Calculated properties

compound & space group & case & functional & result \\
\hline
Ti5Ge4 & P63/mcm & - & r2SCAN & net moment 0.00 μB/atom \\
CrTaO4 & No. 109 & - & r2SCAN+U & energy of formation -2.88 eV/atom \\
NaPtGa2 & No. 62 & (1 0 1) face & r2SCAN+rVV10 & work function 2.47 eV \\
ScCu2Si2 & No. 139 & - & r2SCAN & bulk modulus 132 GPa \\
BaPb2As2 & No. 166 & - & HSE06 & band gap of a free layer in HSE06 1.02 eV \\
Cs6BaBi4Zr4O18 & P2/m & - & r2SCAN & volume 20.2 Å³/atom \\
HgCd2F6 & No. 71 & (1 0 1) face & r2SCAN+rVV10 & surface energy 0.57 J/m2 \\
AlO(OH) & No. 11 & - & the RPA on parting layers (on PBEsol's orbitals, with r2SCAN+rVV10's spacing and relaxation) & exfoliation energy by the RPA 77.4 meV/Å² \\